[r²SCAN] FeNiRhCu (F-43m): reflectance at 450 nm = 63 %, reflectance at 550 nm = 71 %, reflectance at 633 nm = 64 %, reflectance at 650 nm = 63 %
[r²SCAN] PtZn2Al (Pmmn): reflectance at 450 nm = 54 %, reflectance at 550 nm = 54 %, reflectance at 633 nm = 56 %, reflectance at 650 nm = 56 %
[r²SCAN] CaMg6Ga2 (P4/mmm): reflectance at 450 nm = 75 %, reflectance at 550 nm = 74 %, reflectance at 633 nm = 75 %, reflectance at 650 nm = 75 %
[r²SCAN] Ac3Al4Sn2 (C2/m): reflectance at 450 nm = 49 %, reflectance at 550 nm = 47 %, reflectance at 633 nm = 54 %, reflectance at 650 nm = 55 %